At the DFT (r2SCAN) level, ThNi$_{2}$Si$_{2}$(001) surface (I4/mmm, tetragonal) (outermost layer half a plane of Th, subsurface Si) shows an azimuthally averaged tensile surface stress of 1.5 N/m.

At the DFT (r2SCAN) level, tetragonal double perovskite Sr$_{2}$ZnWO$_{6}$(112) surface (outermost layer 2 O, subsurface O) shows a calculated E$_{g}$(surface) of 3.04 eV.